Simulation summary

*HN(CH₃)₂ → *CH₃NHCH₂ + *H over Ru(0001) was studied in rev-vdW-DF2 (remark: not checked against measurements), where its reaction energy with each species adsorbed separately equals -0.34 eV.
Tricarbonyl(trimethylenemethane)ruthenium adsorbed on a full inhibitor layer of 3-hexyne (bound by hexyne + H* → C6H11*; 2.5 per nm²) on amorphous HfO₂ film surface with an areal OH density of 6.7/nm² (A = 1.19 nm² per cell) was studied in r2SCAN+rVV10 (remark: not checked against measurements; one patch of a glass that a learned potential made), where its adsorption energy for molecular (undissociated) adsorption, negative if favorable equals -0.62 eV.
The band of the bend of OH bonded to Si (mixed with the motion of the slab's own bonds; 2 modes per cell) at the reacting site before the step O-H* + Hf(NEtMe)4 → O-Hf(NEtMe)3* + HNEtMe on Si(100)-(2×1), with one OH and one H on each dimer, and every OH on the same side of the row (1.2 nm² cell) was studied in PBEsol, where its intensity-weighted average harmonic wavenumber equals 882 cm^-1.
Within HSE06 on r2SCAN geometries, an O atom (bonded to 1 Ga and 2 Zn; 2.86 Å from the defect) at interstitial H (charge +1; as a hydroxyl; nearest metals Ga at 2.3 Å, Zn at 2.6 Å, Zn at 2.8 Å, Ga at 3.3 Å and In at 3.5 Å) in low-density a-InGaZnO₄ model with ρ = 5.24 g·cm⁻³ (remark: such values missed their lab check; a learned potential made the glass) is found to have an electric quadrupole coupling constant C_Q of the O-17 nucleus of 5.75 MHz.